Within HSE06, Pr2OCl3 (space group C2/m) (remark: 4f levels left out) is found to have a calculated band gap of 1.68 eV.
Nb4ZnGa9 (space group Cmmm) (spin-orbit: if heavy) was studied in linear response in r2SCAN, where its electron-phonon coupling λ in r2SCAN, with any correction for spin-orbit coupling equals 0.59.
A (110) slab of AlCRe2Y (space group Cmcm) was studied in r²SCAN, where its surface energy equals 2.04 J/m².
Within r2SCAN+U, CuMg3O4 (space group I4/mmm) is found to have a density of 4.46 g/cm³ and an energy above competing phases of 39 meV/atom.
Within r2SCAN+U, of the electrons alone, at long wavelengths, O7TiV2 (space group Cc) is found to have a refractive index of 2.194 and a birefringence of 0.011.
AlCo2Rh3S8 (space group P4_332) was studied in r2SCAN+rVV10, where its density equals 4.99 g/cm³, its energy above competing phases equals -15 meV/atom and its cohesive energy equals 4.73 eV/atom.
Within r²SCAN, CuHMgO5V (space group P2_12_12_1) is found to have a volume of 10.2 Å³ per atom.
Within r²SCAN, O6Pt2Ta (space group P4_2/mnm) is found to have a magnetic moment of 0.11 μB per atom.
Within r²SCAN, Fe6Ga2B (space group P-62m) is found to have a density of 7.73 g/cm³, an energy above competing phases of 21 meV/atom, a cohesive energy of 4.57 eV/atom and a states at Fermi level of 0.64 per eV per atom.
Within r²SCAN, a (10-11) slab of CoGa4 (space group R-3m) (spin polarisation off) is found to have a work function of 4.41 eV.
Within G₀W₀@r2SCAN, PdTe3 (space group R-3m) is found to have a lifetime of electrons at 2 eV by G0W0 of 5.4 fs, an inelastic mean free path of electrons at 2 eV by G0W0 of 4.4 nm, an inelastic mean free path of electrons at 5 eV by G0W0 of 3.0 nm, a lifetime of holes at 2 eV by G0W0 of 6.2 fs and an inelastic mean free path of holes at 2 eV by G0W0 of 3.8 nm.
Within HSE06+D3, ClGaSe (space group P-3m1) is found to have a magnetic moment of 0.00 μB per atom.